Relaxed structures from a DFT study of In on Hf's site near the interface of amorphous HfO2 on amorphous InGaZn4O7

They can include metastable forms and reference structures, such as a clean host or a free molecule. Learned potentials proposed many of the starting structures, and made any amorphous part.

A periodic cell (Ga22Hf79In23O314Zn88, charge +1), relaxed in HSE06:
526
Lattice="11 11 0 -11 11 0 0 0 26.5684" pbc="T T T"
O -6.613 8.632 0.121
O 4.381 8.633 0.15
O -0.033 7.133 0.51
O -0.057 18.12 0.55
O 2.941 6.519 0.658
O 2.948 17.496 0.653
O -1.26 9.51 0.786
In 1.459 2.502 0.861
O -4.205 8.972 0.868
O 6.773 8.975 0.909
In 1.48 13.511 0.855
O -1.288 20.499 0.877
Zn 0.208 10.771 1.04
Zn -3.643 7.101 1.072
Zn -3.659 18.103 1.107
Zn 0.161 21.785 1.052
O -4.823 5.553 1.311
O -4.838 16.547 1.31
Zn -8.143 8.386 1.411
Zn -5.087 12.789 1.401
Zn 5.894 12.805 1.432
O 1.302 4.472 1.468
Zn 2.866 8.385 1.466
O -9.141 9.973 1.514
In -2.989 10.51 1.519
O -5.845 10.981 1.489
O 5.155 10.99 1.516
O 1.311 15.478 1.472
O 1.856 9.959 1.616
In 7.986 10.515 1.563
Zn 4.419 17.019 1.947
O -0.139 1.579 2.028
Zn 4.418 6.041 1.96
O -0.115 12.583 1.997
Zn -0.816 7.918 2.145
Zn -7.676 11.073 2.173
Zn 3.327 11.077 2.208
O -3.155 12.425 2.248
Zn -0.827 18.923 2.19
O 7.811 12.435 2.286
Zn -5.437 9.172 2.446
Zn 5.549 9.158 2.5
O -8.378 12.87 2.484
O 2.631 12.883 2.486
O -5.592 14.213 2.581
O 5.384 14.253 2.583
O -2.109 4.116 2.691
Zn -4.087 4.377 2.706
Ga -1.683 13.361 2.739
O -2.104 15.119 2.68
Zn -4.086 15.367 2.695
Ga -1.702 2.356 2.771
O -2.553 7.239 2.752
O -6.734 7.83 2.827
O -2.568 18.237 2.785
O 4.255 7.815 2.884
Zn 1.484 5.174 3.215
Zn 1.482 16.175 3.229
O -3.935 9.961 3.538
O 3.465 5.429 3.613
O 0.117 6.503 3.646
O 7.062 9.956 3.574
O 3.461 16.457 3.625
Zn 0.987 1.853 3.731
Zn 0.993 12.851 3.727
In -7.255 14.214 3.729
O 0.116 17.496 3.671
In 3.74 14.229 3.753
O -0.738 9.167 3.886
O -0.722 20.156 3.931
O -7.008 10.568 4.013
O 3.997 10.582 4.044
In -1.952 5.702 4.115
In -1.957 16.692 4.127
O 1.736 3.536 4.439
Zn -2.789 8.649 4.372
Zn 8.219 8.651 4.415
Zn -5.209 11.214 4.389
Zn 5.797 11.221 4.41
O -1.041 1.871 4.505
O -1.027 12.878 4.477
O 1.737 14.536 4.453
Ga 3.699 18.122 4.515
O -3.909 4.882 4.628
Ga 3.648 7.063 4.586
O 2.196 8.34 4.6
O -3.912 15.873 4.618
O 2.211 19.334 4.617
Zn -0.864 10.937 4.696
Zn 10.147 10.931 4.726
Ga 0.402 7.951 4.756
Ga 0.417 18.93 4.791
O -5.984 13.072 5.037
O 5.026 13.082 5.043
O -9.717 11.305 5.106
O 1.271 11.296 5.108
Ga -8.257 10.034 5.18
Ga 2.735 10.024 5.183
Zn -4.639 14.365 5.494
Zn 6.37 14.373 5.506
O -2.718 7.192 5.648
O -5.939 7.401 5.695
O 5.054 7.388 5.717
O -2.722 18.18 5.675
Zn 1.045 4.677 5.922
O -0.957 4.956 5.853
O -0.974 15.939 5.866
Zn 1.022 15.651 5.953
Zn -1.434 3.06 6.098
Zn -4.475 6.146 6.092
O -2.084 10.447 6.109
O 8.909 10.428 6.123
Zn -1.44 14.042 6.088
Zn -4.473 17.141 6.084
O 2.367 6.072 6.303
O -4.972 10.856 6.377
O 6.017 10.856 6.401
O 2.292 17.031 6.406
O 0.072 7.932 6.557
O 0.06 18.919 6.585
Ga 1.192 1.341 6.664
Ga 1.181 12.324 6.671
O -3.23 13.424 6.743
Zn -5.644 8.998 6.762
Zn 5.37 8.983 6.771
Zn -6.325 12.302 6.77
Zn 4.669 12.318 6.775
O 7.77 13.426 6.751
O 0.455 2.98 6.929
O 3.304 9.49 6.891
O -7.665 9.552 6.886
Ga -3.308 11.517 6.948
Ga 7.693 11.516 6.95
O -5.63 15.515 6.897
O 5.351 15.509 6.906
O 0.437 13.957 6.956
In -1.542 6.562 7.308
Zn -0.821 9.564 7.338
In -1.539 17.545 7.333
O 2.854 12.114 7.41
O -8.143 12.152 7.425
Zn -0.822 20.556 7.364
Zn 3.715 5.297 7.494
Zn 1.993 7.642 7.547
Zn 3.69 16.27 7.513
Zn 1.931 18.572 7.625
O 0.144 0.266 7.73
O 0.131 11.267 7.752
O -3.382 5.537 7.985
O -3.361 16.523 8.011
O -4.672 8.34 8.367
O 6.359 8.339 8.378
In -4.41 14.66 8.426
In 6.576 14.66 8.436
Ga -8.329 10.449 8.47
Ga 2.675 10.436 8.474
O -5.742 13.022 8.504
O 5.239 13.02 8.52
Zn 0.644 3.88 8.724
O -0.346 5.553 8.729
O -1.623 8.387 8.718
O 1.481 9.055 8.846
O -3.288 11.26 8.758
O 7.713 11.258 8.758
Zn 0.637 14.858 8.756
O -0.346 16.532 8.763
O -1.602 19.381 8.756
O 2.61 4.14 8.906
O 3.51 6.881 8.873
O 2.602 15.118 8.94
O 3.497 17.868 8.908
O 1.487 20.058 8.851
Zn -7.671 13.348 9.203
Zn 3.323 13.335 9.24
Ga 0.256 0.905 9.46
Zn -6.385 8.349 9.476
Zn 4.654 8.335 9.477
Ga 0.274 11.897 9.482
In -4.28 6.449 9.616
O 4.224 10.237 9.583
O -6.796 10.252 9.6
Zn -5.248 11.537 9.622
Zn 5.78 11.508 9.579
In -4.238 17.446 9.64
O -0.292 2.577 9.829
In -3.317 9.334 9.781
In 7.718 9.333 9.81
O 2.076 11.743 9.84
O -8.945 11.753 9.841
O -0.238 13.562 9.923
O -5.633 15.889 10.035
O 5.349 15.88 10.05
In -0.097 8.904 10.235
In -0.063 19.918 10.283
O -0.858 10.842 10.411
O 10.125 10.851 10.392
Zn -2.727 12.361 10.441
Zn 8.262 12.357 10.442
O -3.615 14.121 10.412
O 7.363 14.117 10.412
In 3.321 5.487 10.451
Ga -0.743 5.899 10.46
In 3.297 16.467 10.479
Ga -0.715 16.883 10.503
O -2.589 6.1 10.877
O -4.957 7.971 10.865
O 6.078 7.974 10.881
O -2.561 17.087 10.92
O -6.924 13.097 11.038
O 0.495 7.119 11.051
O -4.073 10.986 11.1
O 6.92 10.975 11.096
O 4.045 13.09 11.083
O 0.533 18.106 11.055
Zn -5.419 14.346 11.359
Zn 5.561 14.328 11.373
O -2.102 8.831 11.457
In -7.676 10.986 11.528
In 3.396 10.989 11.51
O -2.063 19.842 11.499
Zn -2.593 4.264 11.655
O -0.588 4.554 11.728
Zn -2.558 15.234 11.673
Zn -0.224 2.63 11.785
O -0.558 15.527 11.773
O -9.403 9.809 11.94
O 1.667 9.801 11.894
Zn -0.189 13.588 11.893
O 2.301 4.613 12.083
O 3.724 6.899 12.072
Zn 2.062 7.934 12.092
O 2.296 15.543 12.124
O 3.694 17.878 12.104
Zn -1.661 10.585 12.211
Zn 9.409 10.607 12.234
Zn 2.043 18.954 12.15
O -1.904 12.592 12.32
O 9.089 12.601 12.298
Zn -8.236 13.687 12.41
Zn -2.735 7.363 12.539
Zn 2.748 13.626 12.536
Ga -5.852 7.95 12.568
Ga 5.161 7.957 12.584
O -6.297 9.74 12.557
O 4.723 9.746 12.582
Zn -2.714 18.369 12.564
Zn -4.65 10.799 12.94
Zn 6.374 10.784 12.949
O 1.037 1.851 12.996
Zn 0.538 5.479 13.077
Zn 0.575 16.433 13.124
O 0.987 12.768 13.235
O -5.839 15.014 13.163
O 5.129 14.992 13.179
O -4.497 7.009 13.433
O -7.233 11.962 13.448
O 6.516 7.025 13.457
Zn 1.043 10.758 13.538
O 3.742 11.959 13.473
O -2.835 4.106 13.58
Zn 3.496 5.144 13.609
O -2.794 15.09 13.605
Zn 3.515 16.15 13.58
O 1.376 7.182 13.724
Zn -9.981 10.894 13.692
O -0.805 9.981 13.829
O -4.415 12.617 13.82
O 6.549 12.608 13.801
O 1.359 18.15 13.766
O -1.474 6.661 13.877
Ga -2.683 13.264 13.909
Ga 8.273 13.277 13.861
O -1.462 17.647 13.904
O -0.81 20.988 13.882
Zn -4.532 5.06 14.041
Zn -4.502 16.069 14.013
Zn -0.288 8.129 14.328
O -3.832 9.588 14.255
O 7.158 9.586 14.292
Zn -0.288 19.13 14.329
O 2.977 3.226 14.414
O 2.949 14.18 14.536
Zn -6.934 10.302 14.608
Zn 4.019 10.289 14.636
O -0.061 4.302 14.66
O -6.495 8.277 14.721
O 4.468 8.27 14.735
Hf -6.165 13.259 14.675
Hf 4.832 13.252 14.71
O -0.02 15.276 14.723
O -8.838 9.787 14.896
Hf 1.156 2.732 15.002
O 2.075 9.879 14.953
O -1.599 12.527 15.219
O 9.292 12.533 15.189
Hf 1.15 13.727 15.191
Hf -2.249 10.345 15.343
Hf -1.715 5.29 15.378
O 3.092 5.822 15.42
Hf 2.501 7.76 15.404
Hf 8.728 10.333 15.376
Hf -1.717 16.258 15.38
O 3.157 16.853 15.351
Hf 2.548 18.785 15.385
Hf 6.491 7.849 15.535
Hf -4.513 7.871 15.499
O -3.729 5.931 15.646
O -10.047 11.912 15.633
O -3.725 16.895 15.642
O -6.232 11.722 16.026
O -5.869 14.809 16.014
O 5.191 14.825 16
O 0.577 7.781 16.128
O -2.556 8.373 16.08
O 4.746 11.726 16.063
O 0.626 18.956 16.15
O -2.545 19.354 16.118
O -2.786 3.785 16.242
O -2.77 14.747 16.273
O -0.735 9.982 16.535
O -3.471 11.482 16.507
O 7.531 11.473 16.551
O 1.13 12.307 16.614
O -0.767 21.011 16.622
O 1.853 3.36 16.827
Hf -9.713 10.313 16.88
O 1.85 14.649 16.91
O -5.696 6.54 17.004
O 5.356 6.564 17.013
O -5.134 9.101 17.001
O 5.86 9.104 17.014
In 1.334 10.257 17.015
Hf 3.411 4.678 17.086
Hf 3.48 15.81 17.056
O -1.24 6.042 17.195
O 2.873 8.713 17.206
O -8.121 8.79 17.181
Hf 8.747 13.078 17.215
O -1.191 17.033 17.161
Hf -2.288 13.027 17.267
Hf -4.385 4.713 17.386
Hf -0.972 8.084 17.412
Hf -4.395 15.709 17.392
Hf -0.916 19.05 17.464
Hf -5.161 11.078 17.656
Hf 5.857 11.063 17.666
O -0.754 3.517 18.065
O -9.061 11.72 18.092
O -0.711 14.52 18.123
Hf -6.549 7.947 18.175
Hf 4.458 7.923 18.193
O -0.851 1.038 18.299
O 2.978 6.208 18.343
O -3.772 13.868 18.34
O 7.259 13.875 18.324
O -0.881 12.032 18.355
O 2.974 17.258 18.361
Hf 0.907 2.326 18.523
Hf 0.879 13.351 18.458
O -6.128 15.25 18.483
O 4.875 15.249 18.486
O 0.311 20.398 18.642
O 0.143 9.393 18.696
O -3.367 5.822 18.792
O 2.129 11.357 18.834
O -3.334 16.819 18.754
O -2.352 8.658 18.88
O -6.278 9.892 18.949
O -2.262 19.672 18.921
O 4.729 9.888 18.975
O -3.508 11.328 18.968
O 7.484 11.292 19.012
Hf -1.481 5.091 19.207
O -5.927 12.492 19.208
O 5.112 12.512 19.216
Hf -1.463 16.137 19.216
O 2.299 3.787 19.266
O 0.34 6.911 19.428
O 2.256 14.751 19.37
O 0.279 17.853 19.352
Hf -1.668 10.583 19.574
Hf 9.348 10.612 19.568
O -5.413 7.425 19.826
O 5.629 7.434 19.836
O 2.238 10.557 20.045
Hf 1.872 5.668 20.093
Hf -6.828 14.223 20.081
Hf 4.159 14.261 20.088
Hf 1.817 16.661 20.117
Hf -3.379 7.653 20.269
Hf 7.645 7.714 20.308
Hf -3.819 12.982 20.323
Hf 7.199 13.005 20.303
O -2.37 3.634 20.382
Hf 0.968 8.68 20.357
O -2.381 14.635 20.369
Hf 1.041 19.757 20.373
O 0.614 1.994 20.522
O -8.629 10.299 20.548
Hf -6.674 10.965 20.544
Hf 4.403 11.028 20.54
O 0.557 13.01 20.5
O 2.753 7.67 20.579
O -0.063 4.674 20.716
O 2.707 18.57 20.669
O 8.964 12.124 20.842
O -0.104 15.695 20.77
O -2.014 6.403 20.916
O -2.056 12.101 20.875
O -2.044 17.416 20.941
O -0.13 10.352 21.05
O -5.128 14.411 21.113
O 5.881 14.412 21.114
O -0.144 21.336 21.058
O 3.589 5.057 21.172
O 3.316 12.642 21.177
O -7.69 12.656 21.179
O 3.587 16.04 21.2
O -2.666 9.495 21.262
O 8.337 9.515 21.287
O -4.866 11.502 21.412
O 6.159 11.529 21.423
Hf -1.001 2.723 21.575
Hf -1.037 13.744 21.567
Hf -6.337 7.366 21.667
Hf 4.671 7.41 21.658
Hf -9.44 11.695 21.827
Hf 1.517 11.767 21.811
O -6.325 9.438 21.885
O 4.651 9.49 21.866
O -0.11 8.009 22.049
O -4.318 7.988 22.144
O -0.068 18.987 22.073
O 6.662 8.027 22.168
O 1.4 6 22.284
O 1.384 16.936 22.326
Hf -0.77 5.882 22.444
Hf -0.799 16.897 22.476
O 5.736 5.905 22.634
O -5.257 5.888 22.654
O 1.8 9.747 22.712
Hf -4.466 10.038 22.724
Hf 6.55 10.065 22.747
O -3.167 13.545 22.66
O 7.852 13.536 22.669
Hf -1.202 9.876 22.782
Hf 9.85 9.851 22.842
O -0.162 1.184 22.934
O -0.153 12.177 22.946
O 1.774 3.355 23.023
O -9.37 9.734 22.999
O 1.734 14.282 22.973
Hf -4.467 15.089 22.96
Hf 6.542 15.071 22.964
Hf 3.003 4.775 23.149
Hf 2.956 15.711 23.15
O -0.697 3.945 23.183
O -0.718 14.94 23.21
O 3.527 7.228 23.326
O -2.724 5.5 23.417
Hf 1.504 7.788 23.407
O -2.742 16.503 23.431
O 3.544 18.247 23.363
O -2.758 10.9 23.544
Hf 1.522 18.722 23.455
O 8.256 10.886 23.556
O -6.377 14.518 23.638
O 4.616 14.501 23.632
O 2.378 12.022 23.723
O -2.217 8.319 23.795
O -8.679 12.027 23.773
O -2.192 19.274 23.788
Hf -3.905 7.077 24.082
Hf 7.086 7.086 24.095
O -5.295 11.59 24.211
O 5.716 11.6 24.222
O -0.038 6.737 24.431
Hf 0.559 2.496 24.477
O -4.99 8.881 24.489
O 6.004 8.895 24.505
O -0.078 9.561 24.536
Hf 0.525 13.502 24.489
O -0.048 17.729 24.477
Hf -3.267 12.525 24.639
Hf 7.765 12.52 24.653
O -0.23 20.661 24.721
Hf -6.966 12.91 24.84
Hf 4.069 12.907 24.849
Zn -1.86 4.155 24.882
O 2.477 5.68 24.9
Hf 1.874 10.486 24.894
Zn -1.876 15.145 24.901
O 2.459 16.666 24.884
Hf -9.176 10.448 24.985
O -3.824 14.594 24.955
O 7.179 14.585 24.957
O -1.455 2.113 25.092
O -1.472 13.096 25.096
O 5.576 6.136 25.245
O 2.222 8.487 25.18
O -5.405 6.135 25.261
O 2.146 19.426 25.265
Hf -7.098 7.174 25.466
Hf 3.891 7.195 25.465
O 2.392 2.896 25.628
Hf -1.14 8.1 25.593
O 2.38 13.883 25.599
Hf -1.16 19.098 25.643
O -0.018 4.121 25.727
O -7.352 11.038 25.727
O 3.65 11.042 25.737
O -0.024 15.112 25.749
O -2.776 6.976 25.881
O -2.823 18.003 25.904
O 0.805 0.88 26.047
Hf -5.459 10.198 26.041
O 0.824 11.834 26.002
Hf 5.545 10.192 26.079
Zn -5.108 15.413 26.249
O -3.733 11.395 26.287
O 7.277 11.387 26.303
O -5.881 13.6 26.348
Zn 5.916 15.414 26.256
Hf 1.097 5.632 26.409
O 5.115 13.611 26.368
Hf 1.087 16.646 26.416
